Mn substituting for Si in β-MoSi2 (space group P6222) (1 in 18) was studied in MACE-MPA-0 (machine-learned potential), where its substitution energy equals 1.23 eV.